zinc cadmium telluride (ZnCdTe2) in Pmc2_1 was studied in DFT (PBEsol) (remark: doubtful: two programs disagree under PBEsol), where its mean clamped-ion dielectric constant equals 9.342 and its orientationally averaged refractive index in the long-wavelength limit equals 3.056.
Al2S2Se in Imm2 was studied in MACE-MPA-0+D3(BJ) (machine-learned potential), where its enthalpy of formation equals -1.02 eV atom⁻¹.